{"compound": "Cs2KPu3O12", "space_group": "No. 166", "method": "r²SCAN", "density-of-states mass of conduction electrons [m₀]": 3.2, "NC (300 K) [per cm³]": 1.4e+20, "energy distance to the next-lowest conduction band with the same spin orientation [eV]": 0.22, "absolute energy difference between the majority- and minority-spin conduction band edges [eV]": 0.05, "hole effective mass [m₀]": 7.5, "hole DOS effective mass [m₀]": 4.3}
{"compound": "FrTl4F5", "space_group": "No. 12", "method": "r²SCAN", "conduction-band effective mass at 4° from the a axis [m₀]": 0.35, "electron effective mass along b [m₀]": 0.62, "electron effective mass along a direction 4° from the reciprocal axis c* [m₀]": 7.0}
{"compound": "TiRuPt", "space_group": "Amm2", "method": "r²SCAN", "R at λ = 450 nm [%]": 63, "R at λ = 550 nm [%]": 63, "R at λ = 633 nm [%]": 61, "R at λ = 650 nm [%]": 61}
{"compound": "AgTcF5", "space_group": "No. 15", "method": "r²SCAN", "splitting between the top valence band and the next same-spin band [eV]": 0.11}